Computed values

compound	symmetry	method	density of states within about 0.4 eV of the Fermi level [states/eV per atom]
Zr2W3Si4	C2/m	DFT (PBE)	0.528